First-principles data

Na3PO4 [Pnma]; r²SCAN; formation energy from the elements -2.36 eV/atom [experiment: Na3PO4 (P-421c): formation enthalpy -457 kcal/mol (291 K)]